Simulation summary

Formula	Space group	System	Theory	Result
Al2AsSb	Cm	+0.8% biaxial strain in the (100) plane	PET-OMat-S (machine-learned potential)	strain energy 1.199 meV atom⁻¹; average of the two in-plane principal stresses (tension taken as positive) 0.927 GPa
SnVSe4	P-3m1	same cell size and shape as VSnS4	PBE+D3(BJ)	DOS within ~0.2 eV of EF 0.365 states/eV per atom; spin polarization P close to the Fermi level 27.63 %; maximum spin magnetic moment on a single atom 1.005 Bohr magnetons
HfSrC4	C2/m	-	RPBE	DOS at the Fermi level 0.243 states/eV per atom
GaAgOS	R3m	-	LDA	unit-cell edge length a 3.225 angstrom; lattice parameter c 18.16 angstrom; density 6.873 g/cc; avg. NN distance rNN 2.278 angstrom